A Ni_{Zr} center in m-zirconia (charge +2, spin 1, about C1 symmetry, nucleus: Zr with 7 O at 2.03 to 2.38 Å, 2.38 Å from the atom with the most spin) was studied in hybrid DFT (HSE06) (remark: hardly checked against measurements for such a metal; a lower, rearranged state exists; the isotropic part is numerically unsure by about 3 MHz; the isotropic part lacks core polarization), where its ⁹¹Zr isotropic hyperfine coupling constant equals 8.51 MHz.